DFT results

r²SCAN+rVV10 with HSE06 band edges predicts that an orthorhombic Ni<sub>2</sub>Si(101) contact to low-pressure Mg<sub>3</sub>BN<sub>3</sub>(10-12) (remark: this method failed a lab check: a barrier's change between two metals on one substrate) has a barrier height Φ<sub>Bn</sub> of 0.53 eV and a barrier height Φ<sub>Bp</sub> of 2.05 eV.

r²SCAN with hybrid band edges predicts that the interface between amorphous Er<sub>2</sub>Si<sub>2</sub>O<sub>7</sub> and GaN (remark: a learned potential made the glass; this method failed a lab check: barrier for electrons; 4f levels left out) has a conduction band offset (Er<sub>2</sub>Si<sub>2</sub>O<sub>7</sub> minus GaN) of 2.712 eV.

r²SCAN+rVV10 with HSE06 band edges predicts that Fm-3m PaAs(100) on Fm-3m LaP(100) (remark: this method failed a lab check: a barrier's change between two metals on one substrate) has a barrier height Φ<sub>Bn</sub> of -0.41 eV and a barrier height Φ<sub>Bp</sub> of 0.48 eV.

DFT (r2SCAN) predicts that H as an interstitial at the interface of TiN(111) on Si(111) (1.95×10¹⁴ per cm²) (remark: another sort of site lies lower; an idealized interface; this method failed its lab check) has an electron barrier height of 0.21 eV and a p-type Schottky barrier height of 0.57 eV.

r²SCAN+rVV10 with HSE06 band edges gives a hexagonal Ti(10-10) contact to tetragonal BaTe<sub>2</sub>(100) (remark: this method failed a lab check: a barrier's change between two metals on one substrate) a barrier height Φ<sub>Bn</sub> of 0.65 eV and a barrier height Φ<sub>Bp</sub> of 0.43 eV.

r²SCAN+rVV10 with HSE06 band edges gives Cu3Au(111) on Si3N4(0001) (β-silicon nitride structure) a barrier height Φ<sub>Bn</sub> of 3.93 eV.

r²SCAN+rVV10 with HSE06 band edges gives Re(0001) on top of BaF<sub>2</sub>(111) a barrier height Φ<sub>Bn</sub> of 3.04 eV.

r²SCAN+rVV10 with HSE06 band edges gives a cubic ScAl<sub>3</sub>(100) contact to orthorhombic Sc<sub>2</sub>Se<sub>3</sub>(111) (remark: this method failed a lab check: a barrier's change between two metals on one substrate) a barrier height Φ<sub>Bn</sub> of 0.18 eV and a barrier height Φ<sub>Bp</sub> of 1.07 eV.

r²SCAN+rVV10 with HSE06 band edges predicts that the single-layer WSi<sub>2</sub>N<sub>4</sub>/1T-TaS<sub>2</sub> interface (remark: this method failed a lab check: a barrier's change between two contacts, against spectra) has a barrier height Φ<sub>Bn</sub> of 2.168 eV and a barrier height Φ<sub>Bp</sub> of 0.526 eV.

Experimentally, Zn on ZnSe has a Schottky barrier for electrons of 0.85 eV ((001) face, laterally homogeneous contact). r²SCAN with HSE06 band edges predicts that the interface between Zn and ZnSe(001) (remark: this method failed a lab check: a barrier's change between two contacts on one III–V crystal; this method failed a lab check: a barrier's change between two nitrides or other such compounds on Si or Ge) has a barrier height Φ<sub>Bn</sub> of 0.64 eV and a barrier height Φ<sub>Bp</sub> of 1.65 eV.

r²SCAN with HSE06 band edges predicts that the interface between WSi<sub>2</sub> and Si(001), with interfacial Pd (remark: this method failed its lab check) has a barrier height Φ<sub>Bn</sub> of 0.55 eV and a barrier height Φ<sub>Bp</sub> of 0.57 eV.

r²SCAN+rVV10 with HSE06 band edges gives monolayer antimonene on Pd(111) (remark: this method failed a lab check: a barrier's change between two contacts, against spectra) a barrier height Φ<sub>Bn</sub> of 1.008 eV and a barrier height Φ<sub>Bp</sub> of 0.461 eV.